First-principles data

K2CeU2Se6 (space group C2/m) was studied in HSE06, where its theoretical direct band gap equals 0.45 eV.

Within r2SCAN+rVV10, Ca6P3O (space group Cmc21) is found to have a minimum calcium–oxygen bond distance d$_{min}$ of 2.21 Å and a minimum calcium–phosphorus bond distance d$_{min}$ of 2.83 Å.

Within r2SCAN+U, Ba$_2$NiPdO$_5$ (space group Cmc2$_1$, #36) is found to have a free-carrier plasma frequency of 1.38 eV, a √⟨v_F²⟩ of 2.73 ×10⁵ m/s, a λ × ρ$_0$ of 73.0 ×10⁻¹⁶ Ω m², a min. plasma freq. of 0.09 eV, a largest principal plasma frequency of 2.33 eV and a product of bulk resistivity and mean free path (ρ$_{0λ}$) along the optimal axis of 26.1 ×10⁻¹⁶ Ω m².

The 121Sb Mössbauer spectrum of Ca2AgSbS4 (space group Fmm2) was studied in r2SCAN, where its antimony isomer shift referenced to InSb equals -5.68 mm/s, its Mössbauer quadrupole coupling of antimony equals 7.97 mm/s, its principal EFG component V$_{zz}$ at the Sb site equals -18.2 ×10²¹ V/m² and its asymmetry parameter of the electric field gradient at Sb equals 0.60.

NaPdGaO4 (space group Imma) was studied in r2SCAN, where its principal EFG component V$_{zz}$ at the Na site equals -0.60 ×10²¹ V/m², its asymmetry parameter of the electric field gradient at Na equals 0.88, its abs(C$_Q$) for Na equals 1.51 MHz, its Na NQR frequency ν$_{NQR}$ (highest line) equals 0.849 MHz, its principal EFG component V$_{zz}$ at the Ga site equals -5.58 ×10²¹ V/m² and its asymmetry parameter of the electric field gradient at Ga equals 0.97.

Ti$_4$SbN$_2$S (space group P$\bar{6}$m2, #187) was studied in r2SCAN, where its bulk modulus K equals 172 GPa.

cubic Cu$_2$O(SeO$_3$) was studied in r2SCAN+U, where its mean atomic volume equals 13 A^3/atom.

Sc3CBi (space group Pm-3m) was studied in r2SCAN, where its minimum scandium–carbon bond distance d$_{min}$ equals 2.28 Å and its minimum scandium–bismuth bond distance d$_{min}$ equals 3.22 Å.